formula, space group, theory, result
orthorhombic Y2NiIrGa4, "Amm2, no. 38", DFT-r2SCAN, interband part of Im ε(ω) at a photon energy of 3 eV 13; interband part of Im ε(ω) at a photon energy of 5 eV 9.1
tetragonal SrPt2GeSi, "P4/nmm, no. 129", DFT-r2SCAN, interband part of Im ε(ω) at a photon energy of 3 eV 7.8; interband part of Im ε(ω) at a photon energy of 5 eV 6.1
orthorhombic Ag4F3, "Amm2, no. 38", DFT-r2SCAN, interband part of Im ε(ω) at a photon energy of 3 eV 3.7; interband part of Im ε(ω) at a photon energy of 5 eV 2.5
tetragonal Mg4IrAu3, "P4/mmm, no. 123", DFT-r2SCAN, interband part of Im ε(ω) at a photon energy of 0.5 eV 75; interband part of Im ε(ω) at a photon energy of 0.75 eV 51; interband part of Im ε(ω) at a photon energy of 1 eV 51; interband part of Im ε(ω) at a photon energy of 1.25 eV 45; interband part of Im ε(ω) at a photon energy of 1.5 eV 32; interband part of Im ε(ω) at a photon energy of 2 eV 15
orthorhombic Mg8IrZn2, "Imm2, no. 44", DFT-r2SCAN, interband part of Im ε(ω) at a photon energy of 0.5 eV 108; interband part of Im ε(ω) at a photon energy of 0.75 eV 61; interband part of Im ε(ω) at a photon energy of 1 eV 40; interband part of Im ε(ω) at a photon energy of 1.25 eV 29; interband part of Im ε(ω) at a photon energy of 1.5 eV 28; interband part of Im ε(ω) at a photon energy of 2 eV 19
orthorhombic Pd4Si, "Fdd2, no. 43", DFT-r2SCAN, interband part of Im ε(ω) at a photon energy of 3 eV 11; interband part of Im ε(ω) at a photon energy of 5 eV 5.2
monoclinic HfIr, "P2_1/m, no. 11", DFT-r2SCAN, interband part of Im ε(ω) at a photon energy of 3 eV 17; interband part of Im ε(ω) at a photon energy of 5 eV 16
tetragonal Sc3ZrPt12, "P4/mmm, no. 123", DFT-r2SCAN, interband part of Im ε(ω) at a photon energy of 3 eV 31; interband part of Im ε(ω) at a photon energy of 5 eV 8.9
SrMg6Sn2, P4/mmm, DFT-r2SCAN, interband part of Im ε(ω) at a photon energy of 0.5 eV 27; interband part of Im ε(ω) at a photon energy of 0.75 eV 30; interband part of Im ε(ω) at a photon energy of 1 eV 43; interband part of Im ε(ω) at a photon energy of 1.25 eV 33; interband part of Im ε(ω) at a photon energy of 1.5 eV 30; interband part of Im ε(ω) at a photon energy of 2 eV 26
monoclinic La4GaTeSe2, "P2/m, no. 10", r2SCAN+rVV10, interband part of Im ε(ω) at a photon energy of 0.5 eV 25; interband part of Im ε(ω) at a photon energy of 0.75 eV 24; interband part of Im ε(ω) at a photon energy of 1 eV 19; interband part of Im ε(ω) at a photon energy of 1.25 eV 14; interband part of Im ε(ω) at a photon energy of 1.5 eV 9.4; interband part of Im ε(ω) at a photon energy of 2 eV 6.4
orthorhombic TiPtSi, "Pnma, no. 62", DFT-r2SCAN, interband part of Im ε(ω) at a photon energy of 3 eV 14; interband part of Im ε(ω) at a photon energy of 5 eV 11
cubic HfCo4Ag, "F-43m, no. 216", DFT-r2SCAN, interband part of Im ε(ω) at a photon energy of 0.5 eV 67; interband part of Im ε(ω) at a photon energy of 0.75 eV 75; interband part of Im ε(ω) at a photon energy of 1 eV 63; interband part of Im ε(ω) at a photon energy of 1.25 eV 27; interband part of Im ε(ω) at a photon energy of 1.5 eV 35; interband part of Im ε(ω) at a photon energy of 2 eV 20